Simulation summary

The (061) surface of Ru₅Rh₇ (Cmmm) was studied in RPBE, where its workfunction equals 4.88 eV.
Within DFT (PBEsol), the (211) surface of Cr3Si-type Nb₃Si is found to have a workfunction of 3.87 eV.
The (221) surface of YHf₃O (Pm-3m) was studied in r2SCAN meta-GGA, where its workfunction equals 3.47 eV.
Within r²SCAN+rVV10, the (011) surface of Ba₃BiAs₄ (Immm) is found to have a workfunction of 2.89 eV.
Within r2SCAN meta-GGA, the (01-11) surface of MoCr₇ (R-3m) (NSP calculation) is found to have a workfunction of 4.17 eV.
Within r2SCAN meta-GGA, the (010) surface of Zr₂HgIn₃ (Cmmm) is found to have a workfunction of 4.21 eV.
The (112) surface of Sc5W2C7 (C2/m) was studied in r²SCAN+rVV10, where its workfunction equals 4.30 eV.
The (021) surface of TaV₂C (Cmcm) was studied in r2SCAN meta-GGA, where its workfunction equals 4.35 eV.
Within r2SCAN meta-GGA, the (001) surface of TaGe (Pnma) is found to have a workfunction of 4.26 eV.
Within r2SCAN meta-GGA, the (110) surface of WMn₂B₄ (Immm) is found to have a workfunction of 4.73 eV.
Within r2SCAN meta-GGA, the (100) surface of Nb₄Ni₄Si₇ (I4/mmm) (NSP calculation) is found to have a workfunction of 4.89 eV.
The (10-10) surface of La₅CuBi₃ (P6₃/mcm) was studied in r²SCAN+rVV10, where its workfunction equals 3.60 eV.